Calculated properties

| formula | space group | functional | result |
|---|---|---|---|
| CaTiTeO6 | P-31c | DFT-r2SCAN | C11 254 GPa; C12 123 GPa; C13 58.1 GPa; C33 119 GPa; C44 46.2 GPa; C15 14.9 GPa |
| Mg2HfIn4 | Cmmm | DFT-r2SCAN | C44 35.2 GPa; C55 35.3 GPa; C66 39.3 GPa |
| Sc1 Zn4 Zr5 | P4/mmm | DFT-r2SCAN | C11 147 GPa; C12 72.0 GPa; C13 86.5 GPa; C33 127 GPa; C44 71.6 GPa; C66 56.9 GPa |
| Al2 O5 Sn1 | Cmcm | DFT-r2SCAN | C11 299 GPa; C12 131 GPa; C13 153 GPa; C22 334 GPa; C23 111 GPa; C33 265 GPa |
| Cr1 Nb3 S6 | P6322 | DFT-r2SCAN | C11 213 GPa; C12 54.9 GPa; C13 38.5 GPa; C33 139 GPa; C44 69.4 GPa |
| CaCr6S8 | R-3 | DFT-r2SCAN | C15 4.1 GPa |
| Mg1 P1 Ru1 | Pnma | DFT-r2SCAN | C44 72.9 GPa; C55 84.1 GPa; C66 64.3 GPa |
| Ga8 Ho3 Rh3 | Immm | DFT-r2SCAN | C44 51.7 GPa; C55 76.3 GPa; C66 55.7 GPa |